First-principles data

1. amorphous GeSe2 network, reaction Se-Se + HBr → Se-Br + H-Se of one molecule with one Se-Se bond, at one 2.41 Å bond picked for a low transition state, with the attacked Se bonded to 1 Ge and 1 Se, and the leaving Se to 1 Ge and 1 Se at an angle of 86° to the bond, before the molecule comes: r2SCAN+rVV10 (remark: a learned potential made the glass) Bader charge of the attacked Se -0.24 e, Bader charge of the leaving Se -0.33 e
2. amorphous As2Se3 network, reaction Se-Se + HCl → Se-Cl + H-Se of one molecule with one Se-Se bond, at one 2.33 Å bond picked as typical, with the attacked Se bonded to 1 Se and 1 As, and the leaving Se to 1 Se and 1 As at an angle of 108° to the bond, with the molecule beside it, before it reacts: r2SCAN+rVV10 (remark: a learned potential made the glass) Bader charge of the attacked Se -0.15 e, Bader charge of the leaving Se -0.15 e, Bader charge of the molecule's Cl -0.41 e, Bader charge of the transferred H 0.32 e